First-principles data

r2SCAN+D3(BJ) predicts that a two-dimensional structure of Ge1 S1 Se3 Sn1 in Cm, #8 (1 layer) (remark: doubtful) has a VBM depth below vacuum of 6.23 eV.